DFT results

| compound | space group | system | method | remark | formation energy [eV per atom] | experimental value |
|---|---|---|---|---|---|---|
| SrTiNiAs2 | I-4m2, No. 119 | - | DFT-r2SCAN | - | -1.02 | - |
| VMoSi2Ge2 | Aem2, No. 39 | - | DFT-HSE06 | - | -0.30 | - |
| SiAsS | P-1, No. 2 | ultrathin sheet, 1-layer slab | rev-vdW-DF2 | - | -0.26 | - |
| Sr2Na4SeS3 | Cm, No. 8 | - | SevenNet-0 (machine-learned potential) | - | -1.48 | - |
| Y8PtP3Te4 | R-3m, No. 166 | - | DFT-PBEsol | - | -1.51 | - |
| MoWPt6Cu4 | I4/mmm, No. 139 | - | DFT-r2SCAN | - | -0.24 | - |
| orthorhombic Fe3B | Pnma, No. 62 | - | DFT-PBEsol | - | -0.25 | - |
| Cs2CeCl6 | P-3m1, No. 164 | - | DFT-HSE06 | - | -2.25 | Cs2CeCl6 (phase not stated): formation enthalpy = -1974.1 kJ/mol, or -2.2733 eV/atom (298 K) |
| Rb4I3BrF4 | Amm2, No. 38 | - | DFT-PBEsol | - | -1.89 | - |
| Mg2PtPd3 | Cmmm, No. 65 | - | DFT-PBEsol | - | -0.57 | - |
| Ba4Ca3MgGe4 | Pm, No. 6 | - | PET-OMAD-S (machine-learned potential) | - | -0.58 | - |
| Ti3ZnN | P63/mmc, No. 194 | - | OFR2 | doubtful: it includes the strain energy of another functional's geometry | -0.92 | - |
| CoCuAgAl2 | Cmcm | - | DFT-r2SCAN | - | 0.14 | - |
| Zr2V2MoIr | Cmcm, No. 63 | - | DFT-PBEsol | - | -0.42 | - |
| Ti2Cr2C3 | C2/m | - | DFT-HSE06 | doubtful: it includes the strain energy of another functional's geometry | -0.30 | - |
| Ga2Al2S2TeSe3 | P1, No. 1 | - | DFT-r2SCAN | - | -0.84 | - |